Simulation summary

## Ga3 Ru1 Zr2 [#194], neutral Vac(Ru) defect, 36-atom cell
r²SCAN+SOC results
density of states within about 0.4 eV of the Fermi energy: 0.685 states/eV per atom